First-principles data

| crystal | theory | remark | energy of the substitutional Se above the most stable state of Se there [eV] | energy of the pair of substitutional Se and a vacancy on Ag sites above the most stable state of Se there [eV] |
|---|---|---|---|---|
| bulk diffusion of Se in fcc Ag | RPBE | the same calculation in r2SCAN missed its lab check | 0.00 | 0.46 |